Compound & Symmetry & System & Theory & Remark & Result \\
\hline
bare (110)-oriented RuAl surface & - & ordered monolayer of the thiol C6H5F9S (R-SH → RS* + ½ H2, R = 1H,1H,2H,2H-perfluorohexyl), 3.19 molecules per nm², 2 per cell & rev-vdW-DF2 & this kind of calculation missed its lab check; r2SCAN+rVV10's magnetism here may be an artefact; such tilts were far too large & mean chain tilt from the substrate normal 44 deg \\
reaction AlH2(dmap)* → AlH(dmap)* + H* on Ni(111) & - & dmap: 1-dimethylamino-2-propoxide & harmonic transition-state theory on RPBE//rev-vdW-DF2 & no saddle, as the path falls straight to the products; further bonds break past the saddle & log10 of the forward rate coefficient in s⁻¹ at 200 °C 6.5; log10 of the forward rate coefficient in s⁻¹ at 300 °C 7.6; log10 of the forward rate coefficient in s⁻¹ at 400 °C 8.4; log10 of the probability of reaction per surface impingement from the gas at 300 °C -4.2 \\
sphalerite-type Al0.67Sc0.33N with 8.33% Hf occupancy of the cation sites and 8.33% C occupancy of the anion sites & - & stress-free, one quasi-random Al28Sc16Hf4C4N44 cell & r²SCAN+rVV10 & - & effective coordination number of nitrogen 3.8; average first-shell bond length of N 1.971 Å; effective coordination number of carbon 4.0; average first-shell bond length of C 2.040 Å \\
thermal ALD of Ru on Ru(10-11) from Ru(chd)(CO)3, then O2, then H2 & - & doses: 10 Pa for 2 s then 100 Pa for 10 s then 100 Pa for 10 s, with 5 s purges, chd: 1,3-cyclohexadiene & a mean-field microkinetic model on RPBE//rev-vdW-DF2 (worse than guessing on published processes) & this model missed its lab check; the precursor already loosens a ligand as it lands; the model has no sink for the precursor's carbon, so any that stays limits growth; no sign that the precursor is stable; saturation is unsure, as dense layers rebuild the surface & maximum ALD window temperature in a 50–400 °C scan 50 °C \\
free-standing HfO2 slab (parent phase: polar orthorhombic Pca21, orientation: (100), cation layers: 6) & - & polar axis c, with 3 H2O taken up on each face per 25 Å² cell & HSE06 on r²SCAN+rVV10 geometries & the same calculation in r2SCAN+rVV10 missed its lab check; the bare film is only metastable & E_ads per H2O on the clean slab (negative if exothermic) -0.977 eV \\
GaN & - & substitutional boron on the gallium site complexed with substitutional iron on the gallium site, charge 0, spin 5/2, about C1 symmetry, nucleus: Ga with 4 N at 1.95 to 1.96 Å, 3.21 Å from the atom with the most spin & HSE & - & CQ(⁶⁹Ga) 3.56 MHz; quadrupolar asymmetry parameter ηQ 0.50; spin-up minus spin-down electron count in the atom's Voronoi cell 0.008 electrons; s-orbital spin population in the atom's PAW sphere 0.002 electrons; p-orbital spin population in the atom's PAW sphere 0.004 electrons; d contribution to the site's PAW-sphere spin magnetisation 0.003 electrons \\
bare β-Si3N4(0001) & - & surface Si atom (bonded to 3 N, and to F of the adsorbate; 0.2 Å below the adsorbate-free surface's top heavy atom) beside reacted hexafluorobutadiene (split into C2F3 (on N and Si), C2F2 (on N and Si) and F (on Si)), coverage 0.67 per nm² & r²SCAN+rVV10 & the surface is metastable, as it has a lower form; other products may be lower & smallest bonded Si–N distance 1.71 Å; length of the longest silicon–nitrogen bond 1.77 Å; surface–adsorbate Si–F bond length 1.57 Å \\
the aqueous cleavage of the In-O bond of In(OH)2(H2O)-OZn(OH)(H2O)2 (a cluster model of an oxide of In, Ga, Zn or Sn, such as IGZO or ITO) by HF with H3O⁺ & - & 3 further explicit waters, etchant at 1 mol/L, its parts already together, an alternative to the lowest path found, a path on which the metal first binds the new group & PBE0-D3(BJ)/SMD//B3LYP-D4 & this method missed its lab check; the metal has fewer neighbors than in many solids, so may react far more easily than its film; the metal may hold too few waters; ωB97M-V's barriers on metals are below measured ones; forms with a further bridge, which can be much lower, were left out & activation free energy at 25 °C (largest rise from the reactants or any earlier minimum) 34.5 kJ/mol \\
decomposition of CH3OH* into CH3O* and H* over Si/Ti-terminated TiSi2(131) in the C54 phase (lattice constants ordered a < b < c) & - & - & rev-vdW-DF2 & this method missed its lab check & activation energy from the adsorbed reactant 0.45 eV; ETS − E(gas-phase reactant) -0.87 eV \\
[FeI2(H2O)4]+ in aqueous media & - & octahedral, sextet & ωB97M-V/SMD//B3LYP-D4 with no outer waters & - & HOMO energy -8.915 eV; LUMO energy (may be a diffuse state) -1.956 eV; continuum solvation energy -377.1 kJ/mol; dipole moment about the center of mass 19.12 D \\
Hf0.5Zr0.5O2:Er (Pca2₁, 6.25% cation-site substitution, 1.56% of O sites vacant for charge balance) & - & (111) film at 0% biaxial strain, one quasi-random Hf15Zr15Er2O63 cell, uniform polarization reversal with the polar and spacer layers swapping roles & HSE06 on r²SCAN+rVV10 geometries & 4f levels left out & theoretical Eg (at the transition state) 5.23 eV \\
amorphous In-Ga-Zn-O (In:Ga:Zn = 3:2:1) & - & O atom (bonded to 2 In, 1 Ga and 1 Zn; 3.40 Å from the defect) at an O vacancy with one H 2.4 Å away (charge -1; as H on metal; the missing O was bonded to 1 In, 1 Ga and 2 Zn; the metals nearest to the vacant site are In at 1.7 Å, In at 1.9 Å, Ga at 2.5 Å, In at 2.5 Å and In at 3.4 Å) & r²SCAN & such values missed their lab check; a learned potential made the glass; it may ionize in a larger cell; metals trap two of the electrons, and in HSE06 such forms are almost never as stable as charge +1 & C_Q (e²qQ/h) of ¹⁷O 2.22 MHz; ηQ 0.76 \\
CH3C(CH)CH3(ads) → CH3C(C)CH3(ads) + H(ads) on Al-terminated D023-ZrAl3(110) & - & - & RPBE//rev-vdW-DF2 & - & activation energy from the adsorbed reactant 1.13 eV \\
InGaZnO4 quenched into the amorphous state at 270 K ps⁻¹ & - & Ga atom (bonded to 4 O; 3.11 Å from the defect) at an O vacancy with one H 4.0 Å away (charge +1; as H on metal; the missing O was bonded to 1 In and 2 Zn; the metals nearest to the vacant site are Zn at 1.8 Å, In at 2.2 Å, Zn at 2.3 Å, In at 2.8 Å and Ga at 3.1 Å) & r²SCAN & such values missed their lab check; a learned potential made the glass; includes a lasting rearrangement of the glass & C_Q(⁷¹Ga) -20.1 MHz; ηQ 0.33 \\
CH3CH2OH(ads) → CH3CH2O(ads) + H(ads) on Mo(110) at an O precoverage of 10.7 nm⁻² & - & 1.12 nm² cell & harmonic transition-state theory on r²SCAN+rVV10//rev-vdW-DF2 & the same calculation in rev-vdW-DF2 missed its lab check on clean surfaces' barriers; the layer has a lower arrangement that the search missed & log10 of the forward rate coefficient in s⁻¹ at 200 °C 6.5; log10 of the forward rate coefficient in s⁻¹ at 300 °C 7.6; log10 of the forward rate coefficient in s⁻¹ at 400 °C 8.4 \\
Dy2O3 & Ia-3 & Se on O's site & r²SCAN with HSE06 band edges & the host's gap may be too narrow; the carriers probably lie mostly on the host's atoms; 4f levels left out & (0/1-) level relative to the valence band maximum 5.14 eV; (0/1-) level's depth below the conduction band minimum 0.31 eV \\